Computed values

Crystal; Symmetry; Theory; Imaginary dielectric function ε2 (interband only) at 0.5 eV; Imaginary dielectric function ε2 (interband only) at 0.75 eV; Imaginary dielectric function ε2 (interband only) at 1 eV; Imaginary dielectric function ε2 (interband only) at 1.25 eV; Imaginary dielectric function ε2 (interband only) at 1.5 eV; Imaginary dielectric function ε2 (interband only) at 2 eV
Se1 Sn4 Te3; #65; r²SCAN+rVV10; 12; 23; 39; 55; 61; 51